## Co2Pt2NiAl, film, in (010) orientation,, thickness: approx. 7 Å, indexing: ordered cell, substitution: Cu for outermost Al
DFT-r2SCAN results
work function Φ: 4.8 eV

## LaTl5S4 (P-1)
DD-RSH-CAM results
calculated largest energy gap near the Fermi level: 1.562 eV
calculated occupied-unoccupied gap: 1.562 eV

## ScCu5Ga6Si (Cm), near configuration
HSEsol results
remark: doubtful: it includes the strain energy of another functional's geometry
pairwise interaction energy ΔE_int (positive = repulsive): 0.101 eV

## CuInSn2 (P4/mmm), neutral In vacancy, 32-atom cell, from the pure elements
DFT-HSE06 results
remark: doubtful: it includes the strain energy of another functional's geometry
ΔE_f: 0.1 eV

## Ta2CN (P-3m1), point defect P_N, 1/8 substitution
DFT-PBEsol results
DOS within ~0.4 eV of E_F: 0.422 states/eV per atom

## orthorhombic copper zinc germanium sulfide
DD-RSH-CAM results
calculated largest energy gap near the Fermi level: 2.371 eV
calculated occupied-unoccupied gap: 2.371 eV
experimental value: band gap 2.02 eV (wurtz-stannite, 300 K, indirect, average or recommended value)

## (100) Ti6RuFe surface (I4/mmm), 8.5-Å-thick slab
DFT-r2SCAN results
DOS within ~0.2 eV of E_F: 0.906 states/eV per atom

## (11-20) In3GaTe4 surface (R-3m), 8.6-Å-thick slab
DFT-r2SCAN results
average distance from each atom to its closest neighbor: 2.857 angstrom
slab thickness between the outermost nuclei: 7.103 angstrom
minimum atomic pair distance r_min: 2.669 angstrom